{"compound": "Pd2GeSi", "space_group": "P4mm", "method": "OFR2", "N(E) within ~0.2 eV of E_F [states/eV per atom]": 0.237, "mean Fermi velocity ⟨v_F⟩ [10⁵ m/s]": 7.480}
{"compound": "Zr3Ta2AlC2", "space_group": "P3m1, No. 156", "method": "DFT-LDA", "N(E) within ~0.2 eV of E_F [states/eV per atom]": 0.659}
{"compound": "Cs2HgF6", "space_group": "Fm-3m", "system": "(110) surface, 12.8 Å film", "method": "mBEEF", "remark": "doubtful: the cells may be in different spin or electronic states, so their differences needn't come from the stated change", "N(E) within ~0.2 eV of E_F [states/eV per atom]": 1.017}
{"compound": "Hf2ZrIn3", "space_group": "Cmmm, No. 65", "method": "r²SCAN", "N(E) within ~0.2 eV of E_F [states/eV per atom]": 0.558}
{"compound": "Ba3Mg2Zn", "space_group": "P4/mmm, No. 123", "method": "DFT-LDA", "N(E) within ~0.2 eV of E_F [states/eV per atom]": 0.775}
{"compound": "Au4AgSn", "space_group": "C2/m, No. 12", "method": "r2SCAN+SOC", "N(E) within ~0.2 eV of E_F [states/eV per atom]": 0.245}
{"compound": "Ta2Mo", "space_group": "P-3m1, No. 164", "system": "(11-20) slab, thickness t = 9.1 Å", "method": "HSE", "N(E) within ~0.2 eV of E_F [states/eV per atom]": 0.754}
{"compound": "Y6GeTe3Se2", "space_group": "C2/m, No. 12", "system": "(0 1 0) slab, thickness t = 12.4 Å", "method": "r2SCAN+SOC", "N(E) within ~0.2 eV of E_F [states/eV per atom]": 0.567}
{"compound": "CaZn4Al2", "space_group": "I4/mmm", "system": "(101) surface, 4.1 Å film", "method": "optB86b-vdW", "N(E) within ~0.2 eV of E_F [states/eV per atom]": 0.557}
{"compound": "HfIrAl2", "space_group": "Cmcm", "system": "(010) surface, 19.1 Å film", "method": "r2SCAN+SOC", "N(E) within ~0.2 eV of E_F [states/eV per atom]": 0.328}
{"compound": "BaPt2Al2", "space_group": "P4/nmm, No. 129", "method": "GGA-PBEsol", "N(E) within ~0.2 eV of E_F [states/eV per atom]": 0.577}
{"compound": "YSi2", "system": "thin film exposing the (110) face, ~8 Å thick, outermost Y replaced by La", "method": "r²SCAN", "N(E) within ~0.2 eV of E_F [states/eV per atom]": 0.402}
{"compound": "Ti2CSb", "space_group": "P6_3/mmc, No. 194", "system": "(10-10) slab, thickness t = 13.9 Å", "method": "HSE", "N(E) within ~0.2 eV of E_F [states/eV per atom]": 0.572}
{"compound": "BaSrBiF2", "space_group": "I4mm", "system": "(100) surface, 4.1 Å film", "method": "HSE", "remark": "doubtful", "N(E) within ~0.2 eV of E_F [states/eV per atom]": 0.241}
{"compound": "Au8Al", "space_group": "I4/mmm, No. 139", "system": "(1 0 1) slab, thickness t = 10.8 Å", "method": "DFT-LDA", "N(E) within ~0.2 eV of E_F [states/eV per atom]": 0.339}
{"compound": "Nb2TiVO8", "space_group": "Cmmm, No. 65", "system": "(1 0 0) slab, thickness t = 9.9 Å", "method": "HSE", "N(E) within ~0.2 eV of E_F [states/eV per atom]": 0.097, "spin polarization ratio near the Fermi energy [%]": 99.76, "largest single-site spin moment (m_max) [Bohr magnetons]": 2.180}
{"compound": "Ca2MgPt2", "space_group": "Immm, No. 71", "system": "(1 0 0) slab, thickness t = 8.6 Å", "method": "r²SCAN", "remark": "doubtful", "N(E) within ~0.2 eV of E_F [states/eV per atom]": 0.420}
{"compound": "CeGaO3", "space_group": "Pnma", "system": "(100) surface, 5.5 Å film", "method": "GGA-PBEsol", "N(E) within ~0.2 eV of E_F [states/eV per atom]": 1.529, "spin polarization ratio near the Fermi energy [%]": 94.93, "largest single-site spin moment (m_max) [Bohr magnetons]": 0.799}
{"compound": "Co2Ge", "system": "thin film exposing the (100) face, ~7 Å thick, outermost Co replaced by Ir", "method": "r²SCAN", "N(E) within ~0.2 eV of E_F [states/eV per atom]": 0.613, "spin polarization ratio near the Fermi energy [%]": -43.40, "largest single-site spin moment (m_max) [Bohr magnetons]": 2.046}
{"compound": "La2Ni2Sn", "space_group": "P4/mbm, No. 127", "system": "(1 0 0) slab, thickness t = 11.2 Å", "method": "r²SCAN", "N(E) within ~0.2 eV of E_F [states/eV per atom]": 0.604}
{"compound": "Gd2CoAl4Ge2", "space_group": "I4/mmm, No. 139", "system": "(0 0 1) slab, thickness t = 9.7 Å", "method": "vdW-DF2", "N(E) within ~0.2 eV of E_F [states/eV per atom]": 0.793, "largest single-site spin moment (m_max) [Bohr magnetons]": 6.674}
{"compound": "HfTiNbSn", "system": "thin film exposing the (110) face, film thickness ~12 Å", "method": "HSE", "N(E) within ~0.2 eV of E_F [states/eV per atom]": 0.657}
{"compound": "Hf2AlSi2", "space_group": "Immm, No. 71", "system": "(1 0 0) slab, thickness t = 5.7 Å", "method": "HISS", "N(E) within ~0.2 eV of E_F [states/eV per atom]": 0.570}
{"compound": "ZrPd2Cu", "space_group": "I4/mmm, No. 139", "system": "(1 0 0) slab, thickness t = 7.9 Å", "method": "BEEF-vdW", "N(E) within ~0.2 eV of E_F [states/eV per atom]": 0.926}